| compound | case | theory | remark | result |
|---|---|---|---|---|
| protonolysis reaction Nb(CH₃)₃Cl₂(g) + HCl(g) → Nb(CH₃)₂Cl₃(g) + CH₄(g) | - | transition-state theory with Eckart tunneling on ωB97M-V//ωB97X-D3(BJ) | this method missed its lab check on rates | base-10 logarithm of the high-pressure-limit probability of reaction per collision at 100 °C -10.2; base-10 logarithm of the high-pressure-limit probability of reaction per collision at 200 °C -8.9; base-10 logarithm of the high-pressure-limit probability of reaction per collision at 300 °C -8.0; base-10 logarithm of the high-pressure-limit probability of reaction per collision at 400 °C -7.4 |
| clean TiN(100) | reaction RuCp2 → C10H9Ru* + H* (by C-H scission, on the surface's metal atoms; RuCp2 = bis(cyclopentadienyl)ruthenium) at a full inhibitor layer of trimethoxy(propyl)silane (bound by Si(nPr)(OMe)3 → SiC5H13O2* + CH3O*; 1.7 per nm²), A = 1.78 nm², P = 10 Pa | transition-state theory on r²SCAN+rVV10 | not checked against measurements; no saddle was found; the products lie above the transition state; with estimated vibrations | log10 of the probability of reaction per gas-surface collision at 250 °C -19.7 |
| dried amorphous SiO2, with strained, exposed Si and 1.4 free OH per nm² | reaction MoOCl4 → MoOCl3* + Cl*, 1.45 nm² cell, gas at 10 Pa | transition-state theory on rev-vdW-DF2//r²SCAN+rVV10 | this method missed its lab check on sticking probabilities; a higher saddle may lie on the way; an upper limit; no saddle was found; one patch of a glass that a learned potential made; the slab has a lower form | log10 of the probability of reaction per gas-surface collision at 250 °C 0.0 |
| bare W(110) surface | reaction Mo(C6H6)2 → C12H11Mo* + H* (by C-H scission) at a full inhibitor layer of (dimethylamino)trimethylsilane (bound by SiMe3(NMe2) → SiC5H14N* + ½ H2; 2.0 per nm²), less one molecule per cell,, A = 1.48 nm², P = 10 Pa | transition-state theory on rev-vdW-DF2//r²SCAN+rVV10 | not checked against measurements; a structure isn't fully relaxed; with estimated vibrations | log10 of the probability of reaction per gas-surface collision at 250 °C 0.0 |
| bare Ru(0001) surface | reaction Ru(PhEt)(Et-chd) → Ru(PhEt)* + Et-chd* (Ru(PhEt)(Et-chd) = (1-ethyl-1,4-cyclohexadiene)(ethylbenzene)ruthenium) at a full inhibitor layer of trimethoxy(propyl)silane (bound by Si(nPr)(OMe)3 → SiC6H15O3* + ½ H2; 1.9 per nm²), less one molecule per cell,, A = 1.57 nm², P = 10 Pa | transition-state theory on r²SCAN+rVV10 | not checked against measurements; an upper limit; with estimated vibrations | log10 of the probability of reaction per gas-surface collision at 250 °C 0.0 |
| bare Mo(110) | reaction MoO2Cl2 → MoO2Cl* + Cl* at a full inhibitor layer of 2,2,6,6-tetramethyl-3,5-heptanedione (enol) (bound by Hthd → C11H19O2* + ½ H2; 1.3 per nm²), 1.54 nm² cell, gas at 10 Pa | transition-state theory on rev-vdW-DF2//r²SCAN+rVV10 | not checked against measurements; an upper limit; with estimated vibrations | log10 of the probability of reaction per gas-surface collision at 400 °C 0.0 |
| reaction of MoOCl₄ with Si₂Cl₆ to form MoO(SiCl₃)Cl₃ and SiCl₄ in the gas phase | - | transition-state theory with Eckart tunneling on ωB97M-V//ωB97X-D3(BJ) | not checked against measurements | base-10 logarithm of the high-pressure-limit probability of reaction per collision at 100 °C -32.8; base-10 logarithm of the high-pressure-limit probability of reaction per collision at 200 °C -27.2; base-10 logarithm of the high-pressure-limit probability of reaction per collision at 300 °C -23.5; base-10 logarithm of the high-pressure-limit probability of reaction per collision at 400 °C -20.9 |
| protonolysis reaction SiH₂Cl₂(g) + HN(CH₃)₂(g) → SiH₂ClN(CH₃)₂(g) + HCl(g) | - | transition-state theory with Eckart tunneling on ωB97M-V//ωB97X-D3(BJ) | this method missed its lab check on rates | base-10 logarithm of the high-pressure-limit probability of reaction per collision at 100 °C -6.1; base-10 logarithm of the high-pressure-limit probability of reaction per collision at 200 °C -6.0; base-10 logarithm of the high-pressure-limit probability of reaction per collision at 300 °C -5.8; base-10 logarithm of the high-pressure-limit probability of reaction per collision at 400 °C -5.7 |